- amorphous InGaZnO4 with a low mass density of 4.75 g cm⁻³, Ga atom (bonded to 5 O; to 4 O without the defect; 3.26 Å from the defect) at an O vacancy (charge +2; the missing O was bonded to 2 In and 1 Zn; nearest metals In at 2.5 Å, Zn at 2.6 Å, In at 2.7 Å, Ga at 3.3 Å and Ga at 3.6 Å): r2SCAN (remark: such values missed their lab check; a learned potential made the glass; the structure isn't a minimum in HSE06; includes a lasting rearrangement of the glass) quadrupole coupling C_Q of ⁷¹Ga -10.3 MHz, field-gradient asymmetry η 0.62